DFT results

Compound  Space group  Method  Remark  Result
Ba<sub>2</sub>AlNbO<sub>6</sub> (barium aluminum niobate)  P4/mmm  PET-OMat-S (machine-learned potential)  -  second-order elastic constant C<sub>44</sub> 116.0 GPa
Zn2LaSbO6  R-3  MACE-MPA-0 (machine-learned potential)  -  second-order elastic constant C<sub>44</sub> 41.10 GPa; polycrystalline Poisson's ratio ν (Hill average) 0.339; polycrystalline longitudinal elastic wave velocity v<sub>l</sub> 5.695 km s⁻¹; shear sound speed (polycrystalline) 2.809 km s⁻¹; Θ<sub>D</sub> (elastic) 389.8 K
In<sub>2</sub>Ga<sub>3</sub>AlSb<sub>6</sub>  P3m1  PET-MAD-S 1.6 (machine-learned potential)  -  second-order elastic constant C<sub>44</sub> 21.86 GPa; polycrystalline Poisson's ratio ν (Hill average) 0.272; Vickers hardness (empirical model) 3.709 GPa; polycrystalline longitudinal elastic wave velocity v<sub>l</sub> 3.837 km s⁻¹; shear sound speed (polycrystalline) 2.146 km s⁻¹; Θ<sub>D</sub> (elastic) 226.3 K
tetragonal CaO2  I4/mmm  MACE-MPA-0 (machine-learned potential)  doubtful: the cell is unstable against strain in DFT  second-order elastic constant C<sub>44</sub> 35.18 GPa; polycrystalline Poisson's ratio ν (Hill average) 0.255; polycrystalline longitudinal elastic wave velocity v<sub>l</sub> 6.393 km s⁻¹; shear sound speed (polycrystalline) 3.665 km s⁻¹; Θ<sub>D</sub> (elastic) 517.9 K
TaNiSi  F-43m  PBEsol  -  second-order elastic constant C<sub>44</sub> 80.58 GPa; direction-averaged ω<sub>p</sub> 4.727 eV; orientationally averaged ρλ figure of merit 9.179 10⁻¹⁶ Ω m²; polycrystalline Poisson's ratio ν (Hill average) 0.328; polycrystalline longitudinal elastic wave velocity v<sub>l</sub> 5.531 km s⁻¹; shear sound speed (polycrystalline) 2.800 km s⁻¹
Sr<sub>2</sub>HfMnO<sub>6</sub>  P4/mmm  PET-OMat-S (machine-learned potential)  not the ground state  second-order elastic constant C<sub>44</sub> 84.41 GPa
La2ScGa9  P-3m1  PET-OMAD-S (machine-learned potential)  -  second-order elastic constant C<sub>44</sub> 45.06 GPa
AuSnTeSe  R3m  PET-OMat-S (machine-learned potential)  -  second-order elastic constant C<sub>44</sub> 12.44 GPa; polycrystalline Poisson's ratio ν (Hill average) 0.388; polycrystalline longitudinal elastic wave velocity v<sub>l</sub> 2.941 km s⁻¹; shear sound speed (polycrystalline) 1.256 km s⁻¹; Θ<sub>D</sub> (elastic) 143.3 K